DFT results

Calculations on platinum substituting for zinc in ZnO (zinc monoxide) (charge +1, spin 1/2, about Cs symmetry, nucleus: O with 4 Zn at 1.98 to 1.99 Å, 3.4 Å from the atom with the most spin) with r2SCAN on HSE06 geometries yield a ¹⁷O CQ of 0.47 MHz and a N↑ − N↓ in the atom's Voronoi cell of 0.019 electrons.
Calculations on carbon substituting for oxygen in monoclinic zirconium(IV) oxide (space group P2_1/c, monoclinic) (charge +2, spin 1, on the O site with 3 Zr at a mean 2.09 Å, about C1 symmetry, nucleus: O with 3 Zr at 2.04 to 2.14 Å, 2.71 Å from the atom with the most spin) with r2SCAN on HSE06 geometries (remark: this charge is never the stable one; the ground state is unsure) yield a ¹⁷O CQ of -0.53 MHz and a N↑ − N↓ in the atom's Voronoi cell of 0.054 electrons.